{"formula": "initially clean TiN(100) in which N is replaced by 3 Cl, 2.8 per square nanometre", "case": "recoil ejection of Ti from the surface, kick along the outward normal to Ti, 1 Ti-N and 4 Ti-Cl bonds to the surface, 0.48 Å below the highest atom, 0.71 nm² cell at 0 K", "xc": "r2SCAN molecular dynamics", "remark": "not checked against measurements; the free atom's calculated spin isn't the real one's", "estimated outward kinetic energy of the ejected Ti atom after a recoil of 9.7 eV [eV]": 0.15, "estimated outward kinetic energy of the ejected Ti atom after a recoil of 14.06 eV [eV]": 4.60}